- Mg_5 cluster on the clean RuO2(110) surface, minimum-energy piled-up or vertical arrangement: DFT-PBEsol (remark: the program warned about an electronic state; the slab's magnetism may be an artefact) shortest Mg-Mg internuclear distance in the cluster 2.98 angstrom, d_min to surface O 2.00 angstrom, net atomic charge summed over the cluster, Bader method 4.83 e, sum of the Hirshfeld spin moments of the cluster atoms 0.7 μ_B, adhesion energy of the cluster to the support, without cluster relaxation energy (positive = attractive) 11.57 eV
- Mg_2 cluster on α-cristobalite SiO2(101) (2.4 OSiMe3/nm², 2.4 OH/nm²), energetically best arrangement flat on the substrate: r2SCAN+rVV10 shortest Mg-Mg internuclear distance in the cluster 3.45 angstrom, d_min to surface H 3.25 angstrom, net atomic charge summed over the cluster, Bader method 0.12 e, sum of the Hirshfeld spin moments of the cluster atoms 0.0 μ_B, adhesion energy of the cluster to the support, without cluster relaxation energy (positive = attractive) 0.24 eV
- Mg_6 cluster on the clean TiC(100) surface, minimum-energy piled-up or vertical arrangement: r2SCAN+rVV10 shortest Mg-Mg internuclear distance in the cluster 2.86 angstrom, d_min to surface C 2.16 angstrom, sum of the Hirshfeld spin moments of the cluster atoms 0.4 μ_B, adhesion energy of the cluster to the support, without cluster relaxation energy (positive = attractive) 7.45 eV
- a 2-atom Mg cluster on monolayer 1T-HfS2, lowest heaped or upright form: r2SCAN+rVV10 shortest Mg-Mg internuclear distance in the cluster 2.98 angstrom, d_min to surface S 2.43 angstrom, net atomic charge summed over the cluster, Bader method 1.57 e, sum of the Hirshfeld spin moments of the cluster atoms 0.2 μ_B, adhesion energy of the cluster to the support, without cluster relaxation energy (positive = attractive) 2.24 eV
- Mg_6 cluster on the clean TiN(100) surface, energetically best arrangement flat on the substrate: r2SCAN+rVV10 shortest Mg-Mg internuclear distance in the cluster 2.95 angstrom, d_min to surface N 2.14 angstrom, sum of the Hirshfeld spin moments of the cluster atoms 0.4 μ_B, adhesion energy of the cluster to the support, without cluster relaxation energy (positive = attractive) 7.65 eV